Within HSE, TiB3N4 (Pm) (remark: without LO-TO splitting) is found to have a highest optical phonon frequency at Γ of 1249 cm-1.

Within GGA-PBEsol, AlZn$_{2}$AuY$_{4}$ (R-3m, No. 166) (remark: without LO-TO splitting) is found to have a highest optical phonon frequency at Γ of 249 cm-1.